ωB97X-D3(BJ) gives gaseous Mo(EtCp)2H⁺ (triplet, cation of: bis(ethylcyclopentadienyl)hydridomolybdenum) (remark: a ground state's spin is unsure) a shortest center-to-ligand Mo-C distance of 2.294 angstrom, a center-to-ligand d_max(Mo–C) of 2.332 angstrom, a Mo–H distance (center to ligand) of 1.676 angstrom, a EtCp-Mo-EtCp angle of 156 degrees and a EtCp-Mo-H angle of 102 degrees.